Simulation summary

hexagonal intermetallic SrIn5 (P6/mmm) was studied in r²SCAN, where its mean atomic volume equals 27.8 A^3/atom.
NiSO4 (Pnma) (temperature: 300) was studied in r2SCAN+U (remark: without scattering by spins), where its largest principal value of the r2SCAN+U BTE lattice thermal conductivity tensor at 300 K equals 4.37 W/m-K, its orientation-averaged κph at 300 K with all elements monoisotopic (Boltzmann transport, r2SCAN with a Hubbard U correction) equals 3.76 W/m-K, its a-axis lattice thermal conductivity κ_lat at 300 K (r2SCAN+U, phonon BTE) equals 4.37 W/m-K, its b-axis κL at 300 K from the phonon BTE with r2SCAN+U equals 3.49 W/m-K and its phonon thermal conductivity in the c direction at 300 K from the BTE with r2SCAN+U force constants equals 3.27 W/m-K.
Within harmonic phonons (r2SCAN, with PBEsol+U's Born charges), orthorhombic La3FeO6 (lanthanum iron oxide) (Cmc21) (element: O) is found to have a one-dimensional root-mean-square displacement of oxygen at 0 K from r2SCAN of 0.0597 Å and a one-dimensional root-mean-square displacement of oxygen at 298 K from r2SCAN of 0.09 Å.
orthorhombic Sr3ThSe7 (strontium thorium selenide) (Imm2) was studied in Boltzmann equation in r2SCAN+rVV10, where its relative coherence contribution to the lattice thermal conductivity at 300 K (BTE, r2SCAN) equals 14.30 %, its ratio of maximum to minimum directional lattice thermal conductivity at 300 K from the Boltzmann transport equation with the r2SCAN functional equals 1.29, its lattice contribution to the thermal conductivity along the least conducting axis at 300 K, calculated by solving the BTE with the r²SCAN functional equals 1.07 W/m-K, its r2SCAN Boltzmann-equation mean phonon linewidth relative to frequency at 300 K equals 2.92 % and its isotropic average of the lattice thermal conductivity tensor at 300 K (Boltzmann transport, r2SCAN meta-GGA) equals 1.20 W/m-K.
Within r2SCAN0, Ruddlesden-Popper Ba2ZrO4 (I4/mmm) is found to have a total (electronic + ionic) dielectric constant of 30.5.
Within r2SCAN+rVV10, triclinic La3InTe6 (lanthanum indium telluride) (P-1) is found to have an incompressibility of 42 GPa.
rhombohedral ScCr(BO3)2 (R-3) was studied in r2SCAN, with HSE06's ε∞, where its total (electronic + ionic) dielectric constant equals 10.4.
hexagonal intermetallic SrIn2 (P63/mmc) was studied in phonons alone in r2SCAN, at 300 K, where its electron MFP at 300 K from r²SCAN equals 32.5 nm.
A (101) slab of tetragonal CaMg2H6 (calcium magnesium hydride) (P4/mmm) was studied in r2SCAN+rVV10, where its E_surf equals 0.58 J/m².
Within r2SCAN+rVV10 with independent particles and r2SCAN+rVV10's gap, at long wavelengths, t-ZrO2 (gap: own, wavelength: 589, thickness: 500) is found to have a n(0) (IPA) of 2.26 and a static birefringence Δn (IPA) of 0.109. Measurements on ZrO2 (phase not stated) find a size of the birefringence of 0.07. Measurements on ZrO2 (tetragonal, P42/nmc) find a refractive index of 2.05 (film, visible region, approximate).
ZnSiAsP (I212121) was studied in r²SCAN, where its total magnetic moment per atom equals 0.00 μ_B/atom.
hexagonal intermetallic LaAg2Zn3 (P6/mmm) was studied in r²SCAN, where its ρ(300 K) equals 24.8 μΩ·cm.
Li4SrGa (Pmma) was studied in r²SCAN, where its formation energy from the elements equals -0.14 eV atom⁻¹.
cubic intermetallic Zr6AgIn (Fm-3m) was studied in r²SCAN, where its incompressibility equals 101 GPa.
Within r²SCAN, orthorhombic Ti3Ta2B6 (titanium tantalum boride) (Cmmm) is found to have an incompressibility of 260 GPa.
Within HSE06, tolovkite (IrSbS) (P213) is found to have a hole Fermi surface complexity factor (HSE06) of 6.0, a mh* in the lightest direction (HSE06) of 0.46 m_0, a largest principal hole effective mass (HSE06) of 0.46 m_0, a smallest HSE06 direct gap between the top two valence bands near the band edge of 0.16 eV, an assured hole Fermi surface complexity factor (HSE06) of 6.0 and an assured hole density-of-states effective mass (HSE06) of 1.51 m_0.
Within G0W0@PBEsol, trigonal intermetallic TaCo3Ga2 (P-3m1) (start: PBEsol) is found to have an excited-electron lifetime at 2 eV from one-shot GW on top of PBEsol of 6.7 fs, an electron IMFP at 2 eV from PBEsol-based G0W0 of 2.0 nm, a PBEsol+G0W0 quasiparticle lifetime of holes 2 eV below the Fermi level of 4.1 fs, a hole inelastic mean free path at 2 eV (G0W0 on top of PBEsol) of 0.6 nm, an electron IMFP at 5 eV from PBEsol-based G0W0 of 1.2 nm and a majority-to-minority electron IMFP ratio λ↑/λ↓ at 2 eV from G₀W₀ with a PBEsol starting point of 1.7.
Within r2SCAN+U, monoclinic ZnVO(SeO3)2 (P21/c) is found to have a shear modulus of 25 GPa and a Young's modulus of elasticity of 62 GPa.
rhombohedral In3GaO6 (indium gallium oxide) (R-3) was studied in r2SCAN+rVV10, where its calculated density equals 7.00 g/cc, its E_hull (compound itself excluded from the hull) equals 18 meV/atom and its atomization energy per atom equals 4.76 eV atom⁻¹.
triclinic Co3Cr4(PO4)6 (P-1) was studied in r2SCAN+rVV10, where its calculated density equals 4.02 g/cc, its E_hull (compound itself excluded from the hull) equals -11 meV/atom and its atomization energy per atom equals 5.52 eV atom⁻¹.
Within r²SCAN, tetragonal LaTh4N5 (lanthanum thorium nitride) (I4/m) is found to have a minimum plasma energy over polarizations of 5.67 eV, a ratio of the second-largest to the largest principal plasma energy of 0.94, an integrated solar absorptance A_sol of an optically flat surface of 37 %, a daylight transmittance at a film thickness of 10 nm of 81 %, a plasmonic FOM (−Re ε/Im ε) at 633 nm of 1.24 and a R at 633 nm of 57 %.
Within r²SCAN, the CsCl-type DyZn(111) surface is found to have a workfunction of 3.24 eV.
Within vdW-DF3-opt2, orthorhombic PbSe (lead selenide) (Cmcm) is found to have a formation energy from the elements of -0.51 eV atom⁻¹. Measurements on PbSe (Fm-3m) find a formation enthalpy of -102.9 kJ/mol (298 K).
Within r²SCAN, orthorhombic Y2CdN (yttrium cadmium nitride) (Cmcm) is found to have a r2SCAN square-wire resistivity ρ (w = 8 nm, T = 300 K, any SOC correction included) of 30.8 μΩ·cm, a Drude relaxation time at 300 K (r2SCAN, with any spin-orbit correction) of 12.4 fs, a r2SCAN Ziman electron-phonon resistivity at 77 K, SOC-corrected where applicable of 6.37 μΩ·cm, a plasma frequency ωp (r²SCAN, with any spin-orbit correction) of 2.85 eV, a temperature coefficient of the phonon-limited resistivity at 300 K (r2SCAN, with any spin-orbit correction) of 0.388 % per K and a ρ_max/ρ_min over crystal directions of 8.94.